DFT results

Within DFT (r2SCAN), the 119Sn nuclear gamma resonance (NGR) spectrum of SnZnIrRu (F4̄3m) is found to have a tin isomer shift referenced to SnO₂ or CaSnO₃ of 1.08 mm/s and a nuclear quadrupole splitting of Sn of 0.00 mm/s.
Within DFT (r2SCAN), the 119Sn nuclear gamma resonance (NGR) spectrum of SnIn₂Ir₂RhY₃ (Amm2) is found to have a tin isomer shift referenced to SnO₂ or CaSnO₃ of 1.66 mm/s, a nuclear quadrupole splitting of Sn of -0.05 mm/s, a Sn-site Vzz of 0.61 ×10²¹ V/m² and an asymmetry parameter η of the Sn EFG tensor of 0.47.
Within DFT (r2SCAN), the 119Sn nuclear gamma resonance (NGR) spectrum of SnZnV₄C₂ (P6̄m2) is found to have a tin isomer shift referenced to SnO₂ or CaSnO₃ of 1.92 mm/s, a nuclear quadrupole splitting of Sn of 2.19 mm/s, a Sn-site Vzz of -26.4 ×10²¹ V/m² and an asymmetry parameter η of the Sn EFG tensor of 0.04.
The 119Sn Mössbauer spectrum of IrAuSn4 (P4/mmm) was studied in DFT (r2SCAN), where its tin isomer shift referenced to SnO₂ or CaSnO₃ equals 2.13 mm/s, its nuclear quadrupole splitting of Sn equals 0.99 mm/s, its Sn-site Vzz equals 10.4 ×10²¹ V/m² and its asymmetry parameter η of the Sn EFG tensor equals 0.97.
Within DFT (r2SCAN), the 119Sn nuclear gamma resonance (NGR) spectrum of SnNi₄U (F4̄3m) is found to have a tin isomer shift referenced to SnO₂ or CaSnO₃ of 1.72 mm/s, a nuclear quadrupole splitting of Sn of -0.11 mm/s, a Sn-site Vzz of 1.28 ×10²¹ V/m² and an asymmetry parameter η of the Sn EFG tensor of 0.00.
The 119Sn nuclear gamma resonance (NGR) spectrum of SnZn₂Au₄Mg (R3̄m) was studied in DFT (r2SCAN), where its tin isomer shift referenced to SnO₂ or CaSnO₃ equals 2.38 mm/s, its nuclear quadrupole splitting of Sn equals -0.62 mm/s, its Sn-site Vzz equals 7.51 ×10²¹ V/m² and its asymmetry parameter η of the Sn EFG tensor equals 0.00.
Within DFT (r2SCAN), the 119Sn nuclear gamma resonance (NGR) spectrum of SnPdSr (Pnma) is found to have a tin isomer shift referenced to SnO₂ or CaSnO₃ of 1.90 mm/s, a nuclear quadrupole splitting of Sn of 0.90 mm/s, a Sn-site Vzz of -9.84 ×10²¹ V/m² and an asymmetry parameter η of the Sn EFG tensor of 0.79.
The 119Sn nuclear gamma resonance (NGR) spectrum of SnTi₅ (P6̄2m) was studied in DFT (r2SCAN), where its tin isomer shift referenced to SnO₂ or CaSnO₃ equals 1.51 mm/s, its nuclear quadrupole splitting of Sn equals 0.19 mm/s, its Sn-site Vzz equals -2.26 ×10²¹ V/m² and its asymmetry parameter η of the Sn EFG tensor equals 0.00.
The 119Sn Mössbauer spectrum of AuInSnS3 (Cmcm) was studied in DFT (r2SCAN), where its tin isomer shift referenced to SnO₂ or CaSnO₃ equals 3.27 mm/s, its nuclear quadrupole splitting of Sn equals -1.40 mm/s, its Sn-site Vzz equals 15.7 ×10²¹ V/m² and its asymmetry parameter η of the Sn EFG tensor equals 0.70.
Within DFT (r2SCAN), the 119Sn nuclear gamma resonance (NGR) spectrum of SnZn₂Ca₈ (Imm2) is found to have a tin isomer shift referenced to SnO₂ or CaSnO₃ of 1.86 mm/s, a nuclear quadrupole splitting of Sn of 0.28 mm/s, a Sn-site Vzz of -3.22 ×10²¹ V/m² and an asymmetry parameter η of the Sn EFG tensor of 0.44.
Within DFT (r2SCAN), the 119Sn nuclear gamma resonance (NGR) spectrum of SnAgLa₂ (P2₁/m) is found to have a tin isomer shift referenced to SnO₂ or CaSnO₃ of 1.88 mm/s, a nuclear quadrupole splitting of Sn of -0.26 mm/s, a Sn-site Vzz of 3.12 ×10²¹ V/m² and an asymmetry parameter η of the Sn EFG tensor of 0.15.
The 119Sn Mössbauer spectrum of Tl2USnTe4 (P2/m) was studied in r2SCAN+rVV10, where its tin isomer shift referenced to SnO₂ or CaSnO₃ equals 3.61 mm/s, its nuclear quadrupole splitting of Sn equals -0.24 mm/s, its Sn-site Vzz equals 2.79 ×10²¹ V/m² and its asymmetry parameter η of the Sn EFG tensor equals 0.51.
Within DFT (r2SCAN), the 119Sn nuclear gamma resonance (NGR) spectrum of SnAg₃ (Pmm2) is found to have a tin isomer shift referenced to SnO₂ or CaSnO₃ of 2.27 mm/s, a nuclear quadrupole splitting of Sn of 0.56 mm/s, a Sn-site Vzz of 5.85 ×10²¹ V/m² and an asymmetry parameter η of the Sn EFG tensor of 0.99.
The 119Sn nuclear gamma resonance (NGR) spectrum of Sn₃Pt₂Sc₃ (P6̄2m) was studied in DFT (r2SCAN), where its tin isomer shift referenced to SnO₂ or CaSnO₃ equals 1.92 mm/s, its nuclear quadrupole splitting of Sn equals 0.76 mm/s, its Sn-site Vzz equals -9.11 ×10²¹ V/m² and its asymmetry parameter η of the Sn EFG tensor equals 0.06.
Within DFT (r2SCAN), the 119Sn nuclear gamma resonance (NGR) spectrum of SnBiF₇ (P2₁/c) is found to have a tin isomer shift referenced to SnO₂ or CaSnO₃ of -0.33 mm/s, a nuclear quadrupole splitting of Sn of 0.09 mm/s, a Sn-site Vzz of -1.09 ×10²¹ V/m² and an asymmetry parameter η of the Sn EFG tensor of 0.57.
The 119Sn nuclear gamma resonance (NGR) spectrum of SnNiY (P6̄2m) was studied in DFT (r2SCAN), where its tin isomer shift referenced to SnO₂ or CaSnO₃ equals 1.66 mm/s, its nuclear quadrupole splitting of Sn equals -0.76 mm/s, its Sn-site Vzz equals 8.82 ×10²¹ V/m² and its asymmetry parameter η of the Sn EFG tensor equals 0.45.
Within DFT (r2SCAN), the 119Sn nuclear gamma resonance (NGR) spectrum of SnNi₈Y₃ (R3m) is found to have a tin isomer shift referenced to SnO₂ or CaSnO₃ of 1.78 mm/s, a nuclear quadrupole splitting of Sn of -0.05 mm/s, a Sn-site Vzz of 0.66 ×10²¹ V/m² and an asymmetry parameter η of the Sn EFG tensor of 0.00.
Within DFT (r2SCAN), the 119Sn nuclear gamma resonance (NGR) spectrum of SnScLa (P4/nmm) is found to have a tin isomer shift referenced to SnO₂ or CaSnO₃ of 1.76 mm/s, a nuclear quadrupole splitting of Sn of -0.12 mm/s, a Sn-site Vzz of 1.39 ×10²¹ V/m² and an asymmetry parameter η of the Sn EFG tensor of 0.00.
The 119Sn Mössbauer spectrum of CaIrSn (Pnma) was studied in DFT (r2SCAN), where its tin isomer shift referenced to SnO₂ or CaSnO₃ equals 1.66 mm/s, its nuclear quadrupole splitting of Sn equals -0.84 mm/s, its Sn-site Vzz equals 9.51 ×10²¹ V/m² and its asymmetry parameter η of the Sn EFG tensor equals 0.61.
Within DFT (r2SCAN), the 119Sn nuclear gamma resonance (NGR) spectrum of Sn₁₂Pd₄Sr (Im3̄) is found to have a tin isomer shift referenced to SnO₂ or CaSnO₃ of 2.26 mm/s, a nuclear quadrupole splitting of Sn of -0.81 mm/s, a Sn-site Vzz of 9.31 ×10²¹ V/m² and an asymmetry parameter η of the Sn EFG tensor of 0.57.
Within DFT (r2SCAN), the 119Sn Mössbauer spectrum of K2ZnSn (Cmcm) is found to have a tin isomer shift referenced to SnO₂ or CaSnO₃ of 1.98 mm/s, a nuclear quadrupole splitting of Sn of -0.17 mm/s, a Sn-site Vzz of 1.75 ×10²¹ V/m² and an asymmetry parameter η of the Sn EFG tensor of 0.97.
Within DFT (r2SCAN), the 119Sn nuclear gamma resonance (NGR) spectrum of Sn₂Ag₂Ba (C2/m) is found to have a tin isomer shift referenced to SnO₂ or CaSnO₃ of 2.01 mm/s, a nuclear quadrupole splitting of Sn of -0.78 mm/s, a Sn-site Vzz of 9.38 ×10²¹ V/m² and an asymmetry parameter η of the Sn EFG tensor of 0.00.
Within DFT (r2SCAN), the 119Sn nuclear gamma resonance (NGR) spectrum of SnTi₂Hf (Cmcm) is found to have a tin isomer shift referenced to SnO₂ or CaSnO₃ of 1.49 mm/s, a nuclear quadrupole splitting of Sn of -0.37 mm/s, a Sn-site Vzz of 3.96 ×10²¹ V/m² and an asymmetry parameter η of the Sn EFG tensor of 0.88.
The 119Sn Mössbauer spectrum of Ba2Sc2Sn2O (I4/mmm) was studied in DFT (r2SCAN), where its tin isomer shift referenced to SnO₂ or CaSnO₃ equals 1.86 mm/s, its nuclear quadrupole splitting of Sn equals -0.10 mm/s, its Sn-site Vzz equals 1.17 ×10²¹ V/m² and its asymmetry parameter η of the Sn EFG tensor equals 0.00.
The 119Sn nuclear gamma resonance (NGR) spectrum of SnPd₄Ba₂Sb₃ (P4̄m2) was studied in DFT (r2SCAN), where its tin isomer shift referenced to SnO₂ or CaSnO₃ equals 2.16 mm/s, its nuclear quadrupole splitting of Sn equals 1.52 mm/s, its Sn-site Vzz equals -18.4 ×10²¹ V/m² and its asymmetry parameter η of the Sn EFG tensor equals 0.00.
The 119Sn nuclear gamma resonance (NGR) spectrum of SnV₄Ta₃ (P4/mmm) was studied in DFT (r2SCAN), where its tin isomer shift referenced to SnO₂ or CaSnO₃ equals 1.32 mm/s, its nuclear quadrupole splitting of Sn equals -0.16 mm/s, its Sn-site Vzz equals 1.98 ×10²¹ V/m² and its asymmetry parameter η of the Sn EFG tensor equals 0.00.
Within r2SCAN+rVV10, the 119Sn nuclear gamma resonance (NGR) spectrum of Sn₂TeBr₂ (R3̄m) is found to have a tin isomer shift referenced to SnO₂ or CaSnO₃ of 3.92 mm/s, a nuclear quadrupole splitting of Sn of -0.06 mm/s, a Sn-site Vzz of 0.69 ×10²¹ V/m² and an asymmetry parameter η of the Sn EFG tensor of 0.00.
The 119Sn nuclear gamma resonance (NGR) spectrum of SnU₃Rb₃Se₈ (R3̄m) was studied in r2SCAN+rVV10, where its tin isomer shift referenced to SnO₂ or CaSnO₃ equals 3.88 mm/s, its nuclear quadrupole splitting of Sn equals 0.16 mm/s, its Sn-site Vzz equals -1.90 ×10²¹ V/m² and its asymmetry parameter η of the Sn EFG tensor equals 0.00.
The 119Sn Mössbauer spectrum of TlSnBr5 (C2/c) was studied in r2SCAN+rVV10, where its tin isomer shift referenced to SnO₂ or CaSnO₃ equals 1.15 mm/s, its nuclear quadrupole splitting of Sn equals -1.29 mm/s, its Sn-site Vzz equals 15.3 ×10²¹ V/m² and its asymmetry parameter η of the Sn EFG tensor equals 0.36.
The 119Sn nuclear gamma resonance (NGR) spectrum of Sn₂RuMg (Cmcm) was studied in DFT (r2SCAN), where its tin isomer shift referenced to SnO₂ or CaSnO₃ equals 1.79 mm/s, its nuclear quadrupole splitting of Sn equals 1.28 mm/s, its Sn-site Vzz equals -14.9 ×10²¹ V/m² and its asymmetry parameter η of the Sn EFG tensor equals 0.44.
Within r2SCAN+rVV10, the 119Sn nuclear gamma resonance (NGR) spectrum of Bi₃SnAu₄Ba₂ (P4̄m2) is found to have a tin isomer shift referenced to SnO₂ or CaSnO₃ of 2.36 mm/s, a nuclear quadrupole splitting of Sn of 1.10 mm/s, a Sn-site Vzz of -13.2 ×10²¹ V/m² and an asymmetry parameter η of the Sn EFG tensor of 0.00.
Within DFT (r2SCAN), the 119Sn Mössbauer spectrum of K2Sn(OH)6 (R-3) is found to have a tin isomer shift referenced to SnO₂ or CaSnO₃ of 0.10 mm/s, a nuclear quadrupole splitting of Sn of 0.18 mm/s, a Sn-site Vzz of -2.20 ×10²¹ V/m² and an asymmetry parameter η of the Sn EFG tensor of 0.00.